DFT results

| Crystal | Symmetry | Theory | Remark | Result |
|---|---|---|---|---|
| SrInGaSnO$_{6}$ | R3 | DFT (r2SCAN) | - | softest optical mode frequency at q = 0 (negative if unstable) 126.4 cm⁻¹; average ε$_{∞}$ 4.098; long-wavelength index of refraction (isotropic average) 2.024; birefringence n$_{∥}$ − n$_{⊥}$ relative to the optic axis -0.029 |
| germanium diselenide | R-3m | r²SCAN+rVV10 | doubtful: it relaxed to a cell whose proportions differ from the given one's by over 8% | softest optical mode frequency at q = 0 (negative if unstable) 99.13 cm⁻¹ |